Calculated properties

crystal	symmetry	case	method	remark	result	experimental value
1T-HfSe2	-	-	DFT (PBEsol)	doubtful: it includes the strain energy of another functional's geometry	formation energy from the elements -1.33 eV/atom	-
trigonal LuCoTeSe	No. 156	-	PET-OMat-S (machine-learned potential)	doubtful: it relaxed to a cell whose proportions differ from the given one's by over 8%	formation energy from the elements -0.80 eV/atom	-
GaAs	-	biaxially strained by +1% in the (110) plane	PBE+D4	-	calculated band gap 0.19 eV	unstrained GaAs (F-43m): band gap = 1.42 eV (300 K, bulk)
monoclinic ZnGeO3	No. 12	-	DFT (PBE)	-	elastic Debye temperature θ_D 452.9 K	-